Computed values

Hg2TeI3 [P21/c]; hybrid DFT (HSE06); calculated band-gap energy: 2.55 eV
BaSn2S5 [Pccn], (001) slab; DFT (r2SCAN); ionisation energy: 5.65 eV
MoN2 [P-6m2]; DFT (r2SCAN); density ρ: 7.26 g/cc; formation energy ΔEcp relative to the most competing phases: 40 meV per atom; crystal binding energy relative to isolated atoms: 5.46 eV atom⁻¹
Al2SnO4 [Ama2], lithium at an interstitial site; r2SCAN, against HSE06's band edges; donor ionisation energy (EC − ED): 1.29 eV; ionisation energy of the defect's deepest level with respect to the closer band edge: 1.29 eV
Rh4B [P4/mbm], no spin; DFT (r2SCAN); density ρ: 10.70 g/cc; crystal binding energy relative to isolated atoms: 5.46 eV atom⁻¹; DOS at EF: 1.313 per eV per atom
ErSF [P4/nmm]; DFT (r2SCAN); r2SCAN electronic dielectric constant: 5.33
Zn16O15Se [Cm]; r2SCAN, harmonic; lowest Γ-point optical phonon frequency (r2SCAN, negative if imaginary): 76 cm-1; highest optical phonon frequency at the Gamma point calculated with r2SCAN without LO/TO splitting: 557 cm-1; lowest cell-doubling phonon frequency (r2SCAN, negative if imaginary): 56 cm-1; frequency of the most unstable phonon mode from r2SCAN (negative, or 0 if all modes are stable): 0 cm-1; r²SCAN maximum phonon frequency ω_max: 567 cm-1; r2SCAN phonon frequency averaged over all modes: 303 cm-1
Ba4CeTiO8 [Cmmm]; DFT (r2SCAN); K0: 108 GPa